Simulation summary

21R-SiC [R3m], ε_[1-100] = +0.75%, uniaxial by DFT (PBEsol) -> orientationally averaged effective hole mass (harmonic average) 0.623 m₀, total energy per atom referenced to zero strain 0.820 meV/atom, axial stress under uniaxial loading (tensile positive) 3.443 GPa [observed: SiC (6H, P63mc): hole mass 1 m_e (p-type, Hall measurements)]
cubic MoNa2O4 [Fd-3m], ε_[001] = -0.5%, uniaxial by rev-vdW-DF2 -> orientationally averaged effective hole mass (harmonic average) 6.299 m₀
trigonal SnTiS4 [P3m1] by PBE+D3(BJ) (remark: doubtful) -> orientationally averaged effective hole mass (harmonic average) 0.764 m₀
cubic AlN [F-43m], external pressure of 3 GPa by MS2 (remark: doubtful) -> orientationally averaged effective hole mass (harmonic average) 0.675 m₀
rhombohedral NbLi2SbO6 [R-3] by DFT (PBE) -> orientationally averaged effective hole mass (harmonic average) 2.165 m₀, Hill shear modulus 98.35 GPa, modulus of elasticity (Hill average) 240.3 GPa, second-order elastic constant C11 266.3 GPa, second-order elastic constant C12 54.02 GPa
monoclinic Ge4S2SeTe [Pm], biaxially strained by +2% in the (001) plane by GLLB-SC -> orientationally averaged effective hole mass (harmonic average) 2.285 m₀
Tl3AsSe3 [R3m], +2% biaxial strain in the (10-10) plane, other dimensions held by DFT (PBE) (remark: doubtful) -> orientationally averaged effective hole mass (harmonic average) 1.015 m₀
monoclinic GeSi3 [Cm], ε_[001] = -2%, uniaxial by GFN1-xTB (tight binding) (remark: doubtful: the gap is so narrow that the bands may be inverted) -> orientationally averaged effective hole mass (harmonic average) 0.413 m₀
tetragonal Co2TiZrSb2 [P-4m2] by DFT-LDA -> orientationally averaged effective hole mass (harmonic average) 1.201 m₀, Hill shear modulus 83.54 GPa, modulus of elasticity (Hill average) 213.8 GPa, second-order elastic constant C11 271.5 GPa, second-order elastic constant C12 122.9 GPa
rhombohedral Y2O3 [R-3c] by DFT (PBE) (remark: doubtful) -> orientationally averaged effective hole mass (harmonic average) 2.127 m₀
ZrHfS4, sheet by DFT (PBE) -> orientationally averaged effective hole mass (harmonic average) 0.263 m₀
rhombohedral MgGeSSe [R3m] by DFT (PBEsol) -> orientationally averaged effective hole mass (harmonic average) 0.969 m₀
cubic Li2S [Fm-3m], lattice fixed to that of Li2Se by DFT (PBE) -> orientationally averaged effective hole mass (harmonic average) 0.787 m₀, Hill shear modulus 23.55 GPa, modulus of elasticity (Hill average) 51.66 GPa, second-order elastic constant C11 60.14 GPa, second-order elastic constant C12 1.97 GPa
orthorhombic SiS2 [Ibam] by r2SCAN meta-GGA -> orientationally averaged effective hole mass (harmonic average) 1.478 m₀
monoclinic Sn2SSe3 [C2/m], biaxially strained by +2% in the (100) plane by PBE+D3(BJ) (remark: doubtful) -> orientationally averaged effective hole mass (harmonic average) 0.495 m₀
monoclinic Ga5InP3As3 [Cm], biaxially strained by -2.25% in the (001) plane by r2SCAN meta-GGA -> orientationally averaged effective hole mass (harmonic average) 0.219 m₀, total energy per atom referenced to zero strain 10.96 meV/atom, mean in-plane stress σ∥ (positive = tensile) -3.553 GPa